{"compound": "freestanding (111)-oriented ZrO2 thin film 5 cation layers thick, cut from the ferroelectric orthorhombic Pca2_1 phase", "system": "P_s along c, 2 × (OH⁻ on the + face, H⁺ on the − face) adsorbed per cell of area 46 Å²", "method": "one-shot HSE06 on r2SCAN+rVV10 orbitals and geometries", "remark": "not checked against measurements", "bulk energy of the parent phase with respect to monoclinic P21/c bulk [meV per cation]": 62.4}
{"compound": "isolated slab with 5 metal-atom layers built from bulk Fm-3m HfO2 in the (111) orientation", "system": "H2O adsorbed on both faces, 4 per 44 Å² on each", "method": "r2SCAN+rVV10", "remark": "not checked against measurements", "bulk energy of the parent phase with respect to monoclinic P21/c bulk [meV per cation]": 203.1}
{"compound": "freestanding (011)-oriented antipolar Pbca Hf0.5Zr0.5O2 thin film with a thickness of 3 cation layers", "system": "Miller indices referred to a 10.0 × 5.2 × 5.1 Å cell, alternating Hf and Zr planes, clean surface", "method": "PBEsol on r2SCAN+rVV10 geometries", "remark": "not checked against measurements", "bulk energy of the parent phase with respect to monoclinic P21/c bulk [meV per cation]": 40.9}